First-principles data

crystal; case; functional; remark; NQCC C_Q for ¹⁷O [MHz]
amorphous InGaZnO4 of low density (5.24 g/cm³); O atom (bonded to 2 In and 1 Zn at 1.90 to 2.07 Å), defect-free, quenched sample 7; r2SCAN with semicore states; "such values missed their lab check; a learned potential made the glass"; 3.98